First-principles data

HSE06 ΔSCF on r²SCAN+rVV10 geometries gives a C atom (bonded to H, N and C; one of 2 alike) of intact adsorbed pyridine on clean (100) surface of silicon with p(2×2) ordering of buckled dimers (adsorbed at a surface density of 0.85 × 10¹⁴ per cm²) (remark: not checked against measurements; less sure, as electrons probably drifted into a level that the hole pulls down) a core-level C 1s binding-energy shift (relative to C bonded to H, N and C in gaseous pyridine) of -0.31 eV. LAK on r²SCAN geometries predicts that an In atom (bonded to 5 O and 1 H; to 5 O without the defect; 2.03 Å from the defect) at interstitial H (charge -1; as H on metal; nearest metals In at 1.8 Å, In at 2.0 Å, In at 2.5 Å, In at 3.3 Å and In at 3.7 Å) in amorphous In2O3 (remark: such values missed their lab check, which had only other elements; a learned potential made the glass; usually not the lowest form at this charge) has a QCC C_Q for In-115 of -153 MHz. rev-vdW-DF2 predicts that the surface reaction C2(ad) → 2 C(ad) on the (N,Ti)-terminated TiN(100) slab has a C···C distance in the TS, breaking bond of 2.05 Å, a magnitude of the TS imaginary frequency with the slab atoms held fixed of 241 cm⁻¹, a q_Bader(ads) at the TS of -0.03 e and a ΔE_ZPE‡ for the forward reaction of -0.04 eV. scalar-relativistic CCSD(T) predicts that a single gas-phase pair of neutral Al and Cl atoms (energies in the center-of-mass system, classical scattering by the repulsive branch of the lowest state identified) (remark: not checked against measurements) has a momentum-transfer cross section at 100 eV of 3.03 Å², a momentum-transfer cross section at 300 eV of 1.58 Å², a momentum-transfer cross section at 1000 eV of 0.717 Å² and a momentum-transfer cross section at 3000 eV of 0.293 Å². HSE06 on r²SCAN geometries gives an O atom (neighbours Zn at 1.90 Å (which has 4 O), Zn at 1.91 Å (4 O), Zn at 1.93 Å (3 O); 3.62 Å from the defect) at an O vacancy holding one H (charge -1; as H on metal; the missing O was bonded to 1 In and 3 Zn; nearest metals In at 1.9 Å, Zn at 1.9 Å, Zn at 2.3 Å, Zn at 2.4 Å and Zn at 3.6 Å) in amorphous indium-zinc oxide (1:2 In:Zn) (remark: such values missed their lab check; a learned potential made the glass; it may ionize in a larger cell; metals trap two of the electrons, and in HSE06 such forms are almost never as stable as charge +1) a C_Q(¹⁷O) of 5.10 MHz and a η_Q of 0.46. rev-vdW-DF2//r²SCAN+rVV10 predicts that the reaction [C2F3O2]* + Ru(tmm)(CO)3 → [C2F3O2]Ru(tmm)(CO)2* + CO (Ru(tmm)(CO)3 = tricarbonyl(trimethylenemethane)ruthenium) at a full inhibitor layer of CF3COOH (bound by CF3COOH → C2O2F3* + ½ H2; 6.3 per nm²), less one molecule per cell, on pristine Ru(0001) (1.57 nm² supercell) (remark: not checked against measurements; a higher saddle may lie on the way; an unconfirmed saddle) has an apparent activation energy relative to the separated reactants of 2.58 eV and an E_a from the adsorbed state of 2.83 eV. r²SCAN predicts that a Zn atom (neighbours O at 1.85, 1.94, 1.96 and 2.06 Å; nearest metal Zn at 2.75 Å; 4.87 Å from the defect) at an O vacancy holding one H (charge 0; as H on metal; the missing O was bonded to 2 Ga and 1 Zn; nearest metals Zn at 1.6 Å, Ga at 1.8 Å, Zn at 3.0 Å, Ga at 3.0 Å and Zn at 3.4 Å) in amorphous Ga-Zn oxide (Ga:Zn = 1:2) (remark: not checked against measurements; a learned potential made the glass; the isotropic part lacks core polarization; this form is never the stable one in HSE06) has a contact hyperfine coupling to the Zn-67 nucleus of -6.3 MHz, a smallest-magnitude ⁶⁷Zn A-tensor principal component of -5.7 MHz, a ⁶⁷Zn hyperfine principal value (intermediate in magnitude) of -6.2 MHz and a largest-magnitude principal value of the ⁶⁷Zn hyperfine tensor of -6.9 MHz. r²SCAN+rVV10 gives the reaction MoO2Cl* → MoO2* + Cl* (further dissociation; following MoO2Cl2 → MoO2Cl* + Cl*; the grafted Mo is bonded to two O of the surface) on clean ZnO(10-10) surface (wurtzite, B4) (1.34 nm² surface cell) a product-state bond length of the newly formed Cl–Zn bond of 2.37 Å. r²SCAN ΔSCF gives an O atom (neighbours Zn at 1.90 Å (which has 4 O), In at 2.08 Å (4 O), In at 2.18 Å (5 O); 2.62 Å from the defect) at interstitial H (charge -1; as H on metal; nearest metals In at 1.9 Å, In at 2.1 Å, Ga at 3.1 Å, Ga at 3.1 Å and Zn at 3.4 Å) in amorphous InGaZnO4 of low density (5.24 g/cm³) (remark: not checked against measurements; a learned potential made the glass; usually not the lowest form at this charge; without the cell's charged background, about 0.2 eV higher per unit of positive charge) a ΔBE(O 1s) relative to the O mean in the defect-free film of -1.04 eV. rev-vdW-DF2//r²SCAN+rVV10 gives the etch reaction CuCl2(s) + 2 NMe3(g) → CuCl2(NMe3)2(g) of bulk CuCl2 crystal (C2/m) (remark: only r2SCAN+rVV10 has a lab check's verdict) an overall ΔE per removed atom of -0.47 eV. HSE06 ΔSCF on r²SCAN+rVV10 geometries gives a C atom (bonded to 2 H, C and Al; one of 3 alike) of intact adsorbed AlEt3 on 4H-SiC(0001), with one OH on each top Si atom (coverage 1.02 per nm²) (remark: not checked against measurements; an idealized termination) a carbon 1s core-electron binding energy shift (ΔCEBE) from C bonded to 2 H, C and Al in an isolated Al(C₂H₅)₃ molecule of -1.78 eV. rev-vdW-DF2//r²SCAN+rVV10 predicts that the reaction Hf(NMe2)4 → Hf(NMe2)3* + NMe2* (Hf(NMe2)4 = tetrakis(dimethylamido)hafnium) at a full inhibitor layer of 1-hexyne (bound by BuCCH → C6H9* + ½ H2; 5.4 per nm²) on pristine W(110) (1.48 nm² supercell) (remark: not checked against measurements; from a constrained structure, not a true saddle) has an apparent activation energy relative to the separated reactants of 5.83 eV, an E_a from the adsorbed state of 6.38 eV and a transition-state energy difference between the inhibited and uninhibited surfaces (inhibited − uninhibited, each at its best site) of 8.83 eV. r²SCAN+rVV10 gives the reaction O-H* + GaEt3 → O-GaEt2* + C2H6 (first ligand exchange) on SiO2(101) surface (α-cristobalite) bearing 4.9 OH/nm² as single silanols (1.63 nm² surface cell) a product-state bond length of the newly formed Ga–O bond of 1.84 Å. r²SCAN+rVV10 predicts that Se vacancy filled by NH2 in a freestanding 2H-MoSe2 monolayer (remark: a lower bound, as the guest's own compounds aren't counted; not checked against measurements) has a formation energy of the defect in its neutral state, Mo-rich, with N from N2 gas and H from H2 gas of 0.08 eV and a formation energy of the defect in its neutral state, Se-rich, with N from N2 gas and H from H2 gas of 1.11 eV. r²SCAN+rVV10 predicts that the removal of one surface atom as InCl3(g) on Cl/InP(110) with 2.7 Cl atoms nm⁻² adsorbed on the originally clean surface (1.47 nm² surface cell) (remark: not checked against measurements; a rebuilt layer, which a real surface needn't reach; an upper bound) has an energy cost of removal at the easiest site found, with any ligands abstracted from the surface of 4.53 eV. transition-state theory on rev-vdW-DF2//r²SCAN+rVV10 predicts that the reaction MoO2(acac)* + H2 → MoHO2* + Hacac on β-Si3N4(0001) with 6.0 OH and 6.0 NH per nm², carrying the product of O-H* + MoO2(acac)2 → O-MoO2(acac)* + Hacac (1.50 nm² supercell, gas pressure 10 Pa) (remark: not checked against measurements; the slab has a lower form) has a log10 of the site-normalised net rate (s⁻¹) at 150 °C, parallel reactions not considered of -12.8, a log10 of the site-normalised net rate (s⁻¹) at 250 °C, parallel reactions not considered of -9.6, a log10 of the site-normalised net rate (s⁻¹) at 350 °C, parallel reactions not considered of -7.6 and a log10 of the site-normalised net rate (s⁻¹) at 450 °C, parallel reactions not considered of -6.2. r²SCAN on r²SCAN+rVV10 geometries gives an O atom (bonded to C, and to Al of the surface) of intact adsorbed acetone on amorphous Al2O3 with 7.2 OH groups/nm² (adsorbed at a surface density of 0.90 × 10¹⁴ per cm²) (remark: one small patch, and a learned potential made the glass; the surface is metastable, as it has a lower form) an initial-state Bader charge of O (no core hole) of -1.27 e. RPBE//rev-vdW-DF2 gives the surface reaction SiH2I_ads → SiH2_ads + I_ads on single-crystal Cu(111) (remark: not checked against measurements) a reaction energy E_rxn, non-interacting separate adsorbates of -0.11 eV. ωB97M-V//r²SCAN+rVV10 gives the ligand transfer F* + Hhfac → hfac* + HF, which hands hfac to the added Hf atom (originally bonded to 6 F) on HfF4(100) with an extra HfF4 formula unit (1.52 nm² surface cell) (remark: not checked against measurements) an adsorption energy of the unreacted molecule (negative = exothermic) of -1.26 eV, an energy of reaction from the isolated reactants to the adsorbed products, without desorption of -0.83 eV and an E_rxn for the most stable form of the surface found, isolated reactants to isolated products of -0.72 eV. LDA predicts that cation-deficient wurtzite Ga0.75Sc0.25N with 4.17% of cation sites vacant to compensate O on 12.5% of anion sites (unstressed, one Ga34Sc12N42O6 SQS, uniform polarity inversion across the flat-layer hexagonal state) (remark: the same calculation in r2SCAN+rVV10 missed its lab check; real films switch at far lower fields) has a theoretical intrinsic coercivity from the steepest slope of the polarization-reversal path, forward of 24.8 MV/cm and an intrinsic coercive field for backward switching, from the steepest slope of the energy path of 24.4 MV/cm. BEEF-vdW on rescaled rev-vdW-DF2 geometries gives substitutional S at the Ni site 3.8 Å below the Si-terminated NiSi2(111) surface (sulfur relaxes away from the ideal site) (remark: the same calculation in rev-vdW-DF2 missed its lab check on pure metals) a substitutional defect formation energy E_f (μ_S from gas-phase H2S minus H2, μ_Ni from the ferromagnetic elemental solid) of 3.89 eV. r²SCAN predicts that a Mg interstitial in CuAu-ordered AlGaAs2 (P-4m2, no. 115) (alloy with ordered site occupancies) has a Bader charge on Mg for defect charge state q = +2 of 1.64 e. rev-vdW-DF2 gives the bond-breaking step that turns adsorbed SiFN(CH3)2 into adsorbed SiN(CH3)2 plus fluorine adatom on Co/Si-terminated CoSi(100) (remark: this method missed its lab check) an E_a from the adsorbed reactant of 0.72 eV. DD-RSH-CAM predicts that a Zn interstitial in Al7ScN8 (Cm, no. 8) (alloy with ordered site occupancies) (remark: a lower state may be missing; this method missed its lab check) has a most positive thermodynamically stable charge state of 2 e.